With MS2, we obtain for HfAuCuIn (F$\bar{4}$3m, no. 216) (lattice fixed to that of HfPdCuIn) a DOS near E$_{F}$ (about ±0.2 eV) of 0.323 states/eV per atom.

Calculations on Ti$_{2}$Sn (P6$_{3}$/mmc, no. 194) (ε_[11$\bar{2}$0] = -3%, uniaxial) with rMS-RPBEl yield a DOS near E$_{F}$ (about ±0.2 eV) of 0.567 states/eV per atom.

Calculations on Pt$_{2}$In (I4/mmm, no. 139) (under 15 GPa pressure) with WC yield a DOS near E$_{F}$ (about ±0.2 eV) of 0.390 states/eV per atom and a ⟨v$_{F}$⟩ of 7.708 10⁵ m/s.

Calculations on Au$_{2}$SnSb$_{2}$ (R$\bar{3}$m, no. 166) ((0001)-plane biaxial strain: +3%) with r²SCAN yield a DOS near E$_{F}$ (about ±0.2 eV) of 0.458 states/eV per atom, an energy difference ΔE with respect to the unstrained lattice of 9.459 meV per atom and a mean in-plane stress σ$_{∥}$ (positive = tensile) of 2.026 GPa.

With GGA-PBEsol, we obtain for Ga$_{5}$NAs$_{3}$Sb (R3m, no. 160) a DOS near E$_{F}$ (about ±0.2 eV) of 0.089 states/eV per atom.

Calculations on TiNb2Ru4Al (R-3m) with GGA-PBEsol yield a DOS near E$_{F}$ (about ±0.2 eV) of 0.398 states/eV per atom.

With mBEEF, we obtain for TbPtC$_{2}$ (Amm2, no. 38) (ε_[100] = +1%, uniaxial) (remark: doubtful: the run may have ended in a false, metastable or unconverged electronic or spin state) a DOS near E$_{F}$ (about ±0.2 eV) of 0.763 states/eV per atom, a ⟨v$_{F}$⟩ of 1.449 10⁵ m/s, a spin polarisation near the Fermi level of -74.74 % and a largest atomic spin magnetic moment of 5.639 μ_B.

Calculations on ZrNb$_{2}$Pt (Ama2, no. 40) (under 6 GPa pressure) with r²SCAN yield a DOS near E$_{F}$ (about ±0.2 eV) of 0.595 states/eV per atom.

Calculations on MgCo4Zn3 (P4/mmm) with PBEsol+SOC yield a DOS near E$_{F}$ (about ±0.2 eV) of 1.376 states/eV per atom, a largest atomic spin magnetic moment of 1.348 μ_B and a magnitude of the largest atomic orbital magnetic moment of 0.111 μ_B.

Calculations on IrCu$_{2}$Al$_{4}$ (Cmmm, no. 65) with LDA yield a DOS near E$_{F}$ (about ±0.2 eV) of 0.241 states/eV per atom.

With HSE, we obtain for Ni$_{6}$Ga$_{2}$Al (C2/m, no. 12) a DOS near E$_{F}$ (about ±0.2 eV) of 0.410 states/eV per atom.

With r²SCAN, we obtain for ScFe$_{5}$ (P6/mmm, no. 191) ([1$\bar{1}$00], [11$\bar{2}$0] shear strain component = +3%) a DOS near E$_{F}$ (about ±0.2 eV) of 0.797 states/eV per atom, a spin polarisation near the Fermi level of -63.34 %, a largest atomic spin magnetic moment of 2.681 μ_B, an energy difference ΔE with respect to the unstrained lattice of 2.216 meV per atom and a σ$_{shear}$ of 1.723 GPa.

Calculations on BaLiZnAl (R3m, no. 160) (lattice fixed to that of BaCuZnAl) with r²SCAN yield a DOS near E$_{F}$ (about ±0.2 eV) of 0.529 states/eV per atom and a ⟨v$_{F}$⟩ of 4.187 10⁵ m/s.

Calculations on Ti$_{2}$NbGe$_{2}$ (P4/mbm, no. 127) with rev-vdW-DF2 yield a DOS near E$_{F}$ (about ±0.2 eV) of 0.519 states/eV per atom.

Calculations on CaLaZn (I4mm, no. 107) with GGA-PBEsol yield a DOS near E$_{F}$ (about ±0.2 eV) of 0.815 states/eV per atom, a ⟨v$_{F}$⟩ of 2.911 10⁵ m/s, a G$_{Hill}$ of 21.38 GPa, a Young's modulus (Voigt–Reuss–Hill average) of 52.53 GPa, a C11 of 58.59 GPa and a C12 of 15.68 GPa.

With HSE, we obtain for Hf$_{3}$Al$_{5}$ (Pmmm, no. 47) (lattice fixed to that of Hf$_{3}$Ga$_{5}$) a DOS near E$_{F}$ (about ±0.2 eV) of 0.338 states/eV per atom.

Calculations on NiCu$_{2}$In$_{3}$ (P3m1, no. 156) with BLYP yield a DOS near E$_{F}$ (about ±0.2 eV) of 0.367 states/eV per atom.

With r²SCAN, we obtain for Hf$_{2}$B$_{3}$C (Imm2, no. 44) (ε_[010] = -1%, uniaxial) a DOS near E$_{F}$ (about ±0.2 eV) of 0.275 states/eV per atom, an energy difference ΔE with respect to the unstrained lattice of 0.936 meV per atom and an applied uniaxial stress (σ > 0 for tension) of -2.942 GPa.

Calculations on PbGe$_{9}$ (I$\bar{4}$m2, no. 119) ((100)-plane biaxial strain: +0.5%) with optPBE-vdW yield a DOS near E$_{F}$ (about ±0.2 eV) of 0.087 states/eV per atom.

Calculations on LiTiPb$_{2}$O$_{6}$ (R3, no. 146) (ε_[1$\bar{1}$00] = +3%, uniaxial) with HSE yield a DOS near E$_{F}$ (about ±0.2 eV) of 0.186 states/eV per atom.

With r²SCAN+D3(BJ), we obtain for WReS$_{2}$Se$_{2}$ (P$\bar{6}$m2, no. 187) a DOS near E$_{F}$ (about ±0.2 eV) of 0.368 states/eV per atom.

With LDA, we obtain for InBi$_{2}$Se$_{4}$ (R$\bar{3}$m, no. 166) a DOS near E$_{F}$ (about ±0.2 eV) of 0.532 states/eV per atom.

With r²SCAN, we obtain for CaNiAl4Ge2 (R-3m) a DOS near E$_{F}$ (about ±0.2 eV) of 0.357 states/eV per atom.

With GGA-PBEsol, we obtain for rhombohedral LaNiO$_{3}$ ((0001)-plane biaxial strain: -1.5%) a DOS near E$_{F}$ (about ±0.2 eV) of 0.369 states/eV per atom, an energy difference ΔE with respect to the unstrained lattice of 4.861 meV per atom and a mean in-plane stress σ$_{∥}$ (positive = tensile) of -4.591 GPa.